Computed values

compound  case  method  remark  result
dissociation of adsorbed CO into adsorbed C and O atoms on Ir(111) with 3.9 preadsorbed CO per nm²  lateral cell area: 1.03 nm²  harmonic transition-state theory on RPBE//rev-vdW-DF2  -  log10 of the forward rate constant in s⁻¹ (200 °C) -24.3; log10 of the forward rate constant in s⁻¹ (300 °C) -18.0; log10 of the forward rate constant in s⁻¹ (400 °C) -13.5; log10 of the backward rate constant in s⁻¹ (300 °C, per site at unit coverages) -3.2; log10 of the reaction probability per collision from the gas (300 °C, if the layer doesn't block it) -22.1
bond-breaking step CH$_3$CH$_2$OH* → CH$_2$CH$_2$OH* + hydrogen adatom on molybdenum (110) with a preadsorbed C$_6$H$_6$ density of 1.7 nm⁻²  lateral cell area: 1.75 nm²  harmonic transition-state theory on optB88-vdW//rev-vdW-DF2  the same calculation in rev-vdW-DF2 missed its lab check on clean surfaces' barriers  log10 of the forward rate constant in s⁻¹ (200 °C) 5.6; log10 of the forward rate constant in s⁻¹ (300 °C) 6.8; log10 of the forward rate constant in s⁻¹ (400 °C) 7.6; log10 of the backward rate constant in s⁻¹ (300 °C, per site at unit coverages) 2.4